First-principles data

At the DFT-r2SCAN level, YNiPb (space group Pnma) shows a volume of 21 Å³/atom.